{"formula": "m-HfO2", "case": "(Zr_{Hf} + v_{O}) complex, on the O site with 3 Hf neighbours at a mean 2.08 Å, net spin 1 μB at charge +1 and 0 μB at charge 0, in a metastable form at charge 0", "xc": "HSE06", "remark": "the host also self-traps holes; such barriers missed their lab check, and real ones can be far lower", "classical hole trapping barrier from configuration-coordinate potential energy curves, defect charge 0 before capture [eV]": 2.44, "Marcus barrier height for hole trapping at the defect with charge 0 [eV]": 2.41}
{"formula": "gas-phase reaction Hf(CH3)2Cp2 → Hf(CH3)Cp2 + CH3", "xc": "a collision-limit estimate on ωB97M(2)//PBE0-D3(BJ) with Lindemann falloff", "remark": "not checked against measurements", "log10 of the upper-bound rate coefficient in s⁻¹ (300 °C, 100 Pa N2 buffer gas)": -7.6}
{"formula": "antipolar Pbca phase of ZrO2 with B substituted on 6.25% of the cation sites and 1.56% of the O sites vacant for charge compensation", "case": "stress-free, one quasi-random Zr30B2O63 cell", "xc": "r2SCAN+rVV10", "remark": "not checked against measurements", "computed E_gap (counting any defect levels) [eV]": 3.95}
{"formula": "interstitial H near the interface of SiO2 on Si0.75Ge0.25(001) strained to Si", "case": "0.9 Å into the Si0.75Ge0.25 from interface 2, bonded to 2 Si at charge +1, bonded to 1 Si at charge -1, Fermi level at the VBM of Si0.75Ge0.25, against H2 molecules", "xc": "HSE06", "remark": "one site in one model; not checked against measurements", "E_form(q = +1) [eV]": 0.75, "E_form(q = 0) [eV]": 1.51, "E_form(q = -1) [eV]": 1.93}